First-principles data

an O vacancy with added H near the interface of amorphous SiO2 on amorphous InGaZnO4 (model 2), 1.8 Å into the amorphous SiO2 from interface 2 / r2SCAN (remark: one site in one model; the passivant doesn't stay bonded at the defect; its depth differs with its charge; not checked against measurements) / ΔE_pass relative to H2 molecules, EF at mid-gap of a-InGaZnO4 (negative = exothermic): -0.76 eV